DFT results

formula & space group & method & mean distance d$_{avg}$ of the 4 nearest atoms from the Mg site [Å] \\
\hline
monoclinic MgSnSi$_{2}$O$_{7}$ & C2 & DFT-PBE & 2.081 \\
monoclinic Mg$_{4}$Te$_{3}$S & Cm & DFT-r2SCAN & 2.714 \\
MgSn5O6 & Cm & DFT-PBE & 2.007 \\
monoclinic CdMg$_{2}$O$_{3}$ & Cm & DFT-PBE & 2.020 \\